Simulation summary

crystal & symmetry & system & method & remark & result \\
\hline
YScGaN3 & #44 & - & DFT-PBEsol & - & formation enthalpy -1.27 eV atom⁻¹ \\
ordered AlAs0.5Sb0.5 & #160 & +1% uniaxial strain along [11-20] & PBE0 & - & computed minimum direct band gap 1.660 eV \\
ordered Hf0.25Zr0.75O2 & #21 & - & MACE-MPA-0 (machine-learned potential) & without LO-TO splitting & ω_max(Γ) 688 cm^-1 \\
Ca3Zr3Sn2C2 & #115 & -0.5% biaxial strain in the (100) plane & SevenNet-0 (machine-learned potential) & - & strain energy per atom 0.470 meV per atom; average in-plane normal stress (+ tensile, − compressive) -0.730 GPa \\